At the HSE level, K4AgAuP2 (space group C2/m) (remark: doubtful: it includes the strain energy of another functional's geometry) shows an energy relative to the composition-weighted average of K2AuP and K2AgP in their Cmcm forms of -1.264 meV per atom.